Calculated properties

rhombohedral barium titanium oxide, nickel interstitial by r2SCAN with HSE06 band edges (remark: further charges may be stable) → (+/0) level's depth below the conduction band minimum 0.05 eV
Zn₂V₆C [P-62m] by r²SCAN → ΔE_hull 71 meV/atom
W2MoTe4Se2 [P3m1], electrons by HSE06+SOC → (S²σ/τ)_max at T = 300 K 4.7 ×10¹⁰ W/(m K² s), (S²σ/τ)_max at T = 600 K 9.8 ×10¹⁰ W/(m K² s)
GaLa₅Ge₂ [I4/mcm] by r²SCAN → average QTAIM atomic volume of La 27.6 Å³, average QTAIM atomic volume of Ga 36.0 Å³, average QTAIM atomic volume of Ge 30.5 Å³
BiSb₃Te₃S₃ [Cm], conduction-band electrons by HSE06+SOC → maximum S²σ/τ at 900 K for abs(S) ≥ 100 μV/K 26 ×10¹⁰ W/(m K² s)
La2Ti4O11 [C2/c], electrons by r2SCAN+SOC (remark: The electrons are so heavy that they may hop rather than move in bands, which the calculation assumes) → (S²σ/τ)_max at T = 300 K 8.3 ×10¹⁰ W/(m K² s), (S²σ/τ)_max at T = 600 K 8.0 ×10¹⁰ W/(m K² s), (S²σ/τ)_max at T = 900 K 7.6 ×10¹⁰ W/(m K² s)
BaSiO3 [P212121], Al on Si's site, in the growth that favours it most by r2SCAN with HSE06 band edges → formation energy (EF = Eg/2) 0.57 eV
ZnCo₃Cr₂ [P4/mmm] by r2SCAN+SOC → orbital moment of Cr for c-axis magnetisation 0.003 Bohr magnetons, orbital moment μL of Cr for spins parallel to the a axis 0.000 Bohr magnetons
SrGeTeO₆ [P312], oxygen interstitial, in the growth regime where the defect forms most readily by r2SCAN with HSE06 band edges → energy of formation for net charge +3 with the electron chemical potential at the VBM -0.51 eV, energy of formation for net charge +1 with the electron chemical potential at the VBM 0.99 eV
Bi₆La₅Ba [C2/m] by r2SCAN+rVV10 → D(EF) with spin-orbit interaction 0.32 per eV per atom
Sc3IrCu2 [P-3m1], 193Ir Mössbauer spectrum by r²SCAN → iridium quadrupole splitting Δ -0.05 mm/s
Pb4Zr3TiO12 [P1], Nb on Ti's site, in the growth that favours it most by r2SCAN with HSE06 band edges (remark: further charges may be stable) → formation energy (EF = Eg/2) -0.40 eV
IrHg₂F₈ [C2/m] by r²SCAN → computed SOC-corrected band gap 0.71 eV
BaRhP₂O₈ [C2/m] by r²SCAN → quadratic spin-wave dispersion coefficient 128 meV Å², exchange stiffness constant 0.32 pJ/m
α-cristobalite silicon(IV) oxide [P4₁2₁2], at a temperature of 300 K by r²SCAN → percent of heat-carrying phonon scattering due to four-phonon processes 9, percentage of lattice thermal conductivity from wave-like tunnelling 8
antipolar orthorhombic zirconium oxide, zirconium-site tantalum, in the growth regime where the defect forms most readily by r2SCAN with HSE06 band edges → energy of formation for net charge 0 with the electron chemical potential at the VBM 0.56 eV
Mg₂SeS [P-4m2] by r²SCAN (remark: signs depend on the cell's orientation) → electronic contribution to the Pockels coefficient r51 -0.59 pm/V, electronic contribution to the Pockels coefficient r13 -0.59 pm/V
Sb₄O₅Br₂ [P2₁/c], hole-type charge carriers by HSE06+SOC → (S²σ/τ)_max at T = 300 K 11 ×10¹⁰ W/(m K² s), (S²σ/τ)_max at T = 600 K 25 ×10¹⁰ W/(m K² s), (S²σ/τ)_max at T = 900 K 37 ×10¹⁰ W/(m K² s)
InHgCuTe₃ [Cm] by r2SCAN+rVV10 → square root of the per-axis mean-square displacement (MSD) of Cu at 298 K 0.145 Å, square root of the per-axis mean-square displacement (MSD) of Hg at 298 K 0.174 Å, square root of the per-axis mean-square displacement (MSD) of In at 298 K 0.132 Å, square root of the per-axis mean-square displacement (MSD) of Te at 298 K 0.126 Å
RePbO₄Cl [Pmn2₁] by GW (G0W0 from r2SCAN) → computed band gap 5.69 eV
Al₃Cu₂Co [P4/mmm] by r2SCAN+SOC → anisotropy constant K -0.013 MJ/m³, magnetocrystalline energy -0.0062 meV per magnetic atom
GaAu₂Ca₂ [Immm] by r²SCAN → Au NQCC (absolute value) 349 MHz, highest ν_NQR(Au) 177 MHz
Cu3MnSe4 [I-42m] by r²SCAN → square root of the per-axis mean-square displacement (MSD) of Cu at 0 K 0.053 Å, square root of the per-axis mean-square displacement (MSD) of Mn at 0 K 0.052 Å, square root of the per-axis mean-square displacement (MSD) of Se at 0 K 0.047 Å
CrGeOS [P1] by r2SCAN shifted to the HSE06 gap → refractive index n at 39° from [010] (λ = 589 nm) 2.34, refractive index n at 19° from [100] (λ = 589 nm) 2.61, refractive index n for 589 nm light polarised almost normal to the a–b plane 2.93
AlVAsO [P4/nmm] by r2SCAN+SOC → anisotropy constant K -0.17 MJ/m³
Sn₆Au₂AgPt [P2₁/c], recoil-free γ-ray resonance absorption by gold-197 by r²SCAN → gold quadrupole splitting Δ 1.64 mm/s, electric field gradient (EFG) Vzz at gold nuclei 14.6 ×10²¹ V/m², (Vxx − Vyy)/Vzz at the Au site 0.62
CoRhPt [I4mm] by r²SCAN → electric field gradient (EFG) Vzz at rhodium nuclei 0.15 ×10²¹ V/m²
AuPd₇Sb₂ [I4/mmm], recoil-free γ-ray resonance absorption by gold-197 by r²SCAN → gold quadrupole splitting Δ 0.16 mm/s, electric field gradient (EFG) Vzz at gold nuclei 1.50 ×10²¹ V/m², (Vxx − Vyy)/Vzz at the Au site 0.00
Cd₅OS₄ [I-4m2], cadmium-site cobalt, crystallographic site 4e, x/a = 0, y/b = 0, z/c = 0.22 by r2SCAN with HSE06 band edges (remark: further charges may be stable) → no. of unpaired electrons for defect charge +2 5
Pt₂Nb₃Ti₄ [P-3m1] by r²SCAN → electric field gradient (EFG) Vzz at platinum nuclei -1.84 ×10²¹ V/m², (Vxx − Vyy)/Vzz at the Pt site 0.00
Sr3As2 [Pnma] by r2SCAN+rVV10 and r2SCAN → effective mass of the hole polaron 1.4 mₑ
barium digermanate [Cmce], germanium-site aluminum, Wyck. 8f, x/a = 0, y/b = 0.17, z/c = 0.82 by r2SCAN with HSE06 band edges (remark: further charges may be stable) → classical nonradiative multiphonon (NMP) barrier for electron capture in charge state 0 0.20 eV